Computed values

- F at the Σ13 (31-40)[0001] symmetric tilt grain boundary in hcp Ru, substituting on the most compressed Ru site, one solute atom per 0.83 nm²: r²SCAN (remark: this method missed its lab check) segregation energy from a substitutional site in bulk Ru (negative if bound) -1.55 eV
- Ta at the coincidence interface of Ru(0001) with TiN(001), one solute atom per 1.01 nm², matched at 16:11 surface cells, rotated by 4.3°, TiN strained by 3.1% and -0.2%: r²SCAN (remark: not checked against measurements; an idealized interface, with no sites tried inside the TiN) segregation energy from a substitutional site in bulk Ru (negative if bound) (most stable site) -0.63 eV